Ba2LiNa6(13-1) surface [C2/m] was studied in r2SCAN+rVV10, where its workfunction equals 2.7 eV.
Within r2SCAN, Sn3Ir2(21-30) surface [P63/mmc] is found to have a workfunction of 4.5 eV.
The (110) surface of Sc3TlB [Pm-3m] was studied in r2SCAN, where its workfunction equals 2.9 eV.
antiperovskite SnSc3C(110) surface was studied in r2SCAN, where its workfunction equals 2.6 eV.